Computed values

Calculations on Cu3Pt (L12) at Pt richness 0.9 with VASP (PBEsol) yield a mean surface energy ⟨γ⟩ of 1.79 J/m2 and a mean surface stress ⟨f⟩ of 1.78 N/m.
Calculations on L1_2-ordered Co₃Ta with Ta richness of 1 with VASP (PBEsol) yield a mean surface energy ⟨γ⟩ of 2.91 J/m2, a scatter in the work function φ of 468 meV and a mean surface stress ⟨f⟩ of 2.28 N/m.
With VASP (PBEsol), we obtain for TaC (B1) at C richness 0.26 a mean surface energy ⟨γ⟩ of 1.86 J/m2, a proportion of the predominant facets of 97.7 % and a mean surface stress ⟨f⟩ of 5.25 N/m.
With PBE, we obtain for L1_2-ordered Ir₃V with V richness of 0.7 a mean surface energy ⟨γ⟩ of 2.68 J/m2 and a scatter in the work function φ of 348 meV.
With VASP (PBEsol), we obtain for L1_2-ordered Co₃V with V richness of 0.8 a mean surface energy ⟨γ⟩ of 3.15 J/m2, a scatter in the work function φ of 498 meV and a mean surface stress ⟨f⟩ of 1.56 N/m.
Calculations on Ir3Nb (L12) at Nb richness 0.2 with our DFT code (PBE, five facets) yield a mean surface energy ⟨γ⟩ of 2.74 J/m2, a scatter in the work function φ of 178 meV and a mean surface stress ⟨f⟩ of 2.60 N/m.
Calculations on the compound TaW (B₂) with tungsten richness equal to 0 with VASP (PBEsol) yield a mean surface energy ⟨γ⟩ of 2.70 J/m2, a scatter in the work function φ of 297 meV and a mean surface stress ⟨f⟩ of 1.74 N/m.